First-principles data

TiRuAgAl [I-4m2], (100) surface, 5.6 Å film by r²SCAN → mean nearest-neighbor separation 2.599 angstrom, slab thickness d between the centres of the outermost atoms 4.063 angstrom, minimum nearest-neighbour distance 2.516 angstrom
IrPd2Te6 (iridium palladium telluride) [P-31m] by vdW-DF-cx → D(E) averaged from about 0.4 eV below to about 0.4 eV above E_F 0.428 states/eV per atom
La5Ga2 [C2/c], (001) surface, 8.7 Å film by PET-OMat-S (machine-learned potential) → surface energy per unit area 0.6 J m-2
(010) Bi2AsS2 surface [C2/m], 6.1 Å thick by HSE06 → calculated minimum direct band gap 1.030 eV
(110) RbCl2F surface [P4/mmm], 11.2 Å thick by r²SCAN → ionization potential 6.4 eV
In3P2O8 [I-43d] by MACE-MPA-0 (machine-learned potential) → heat of formation -2.0 eV/atom
TiSbSe4, nanosheet by PBEsol → D(E) averaged from about 0.4 eV below to about 0.4 eV above E_F 0.353 states/eV per atom
CsAgSe4 [P212121], neutral Se vacancy (next to 2 Ag and 1 Se), 24-atom cell, from the pure elements by MACE-MPA-0 (machine-learned potential) → formation energy 0.5 eV
V3W2Al intermetallic [P4/mmm], (101) surface, 11.7 Å thick by HSE06 → D(E) averaged from about 0.2 eV below to about 0.2 eV above E_F 0.632 states/eV per atom
Ni3In2 intermetallic [P6_3/mmc], (10-10) surface, 9.0 Å thick by r²SCAN → mean nearest-neighbor separation 2.478 angstrom, slab thickness d between the centres of the outermost atoms 7.682 angstrom, minimum nearest-neighbour distance 2.375 angstrom
ScTi2Al4 intermetallic [I4/mmm], neutral Ti_{Sc} center, 28-atom cell, chemical potentials of the pure elements by vdW-DF2 (remark: doubtful: it includes the strain energy of another functional's geometry) → formation energy 0.5 eV
LiMgPtSb [F-43m], (110) surface, 4.6 Å film by rMS-RPBEl → D(E) averaged from about 0.2 eV below to about 0.2 eV above E_F 0.325 states/eV per atom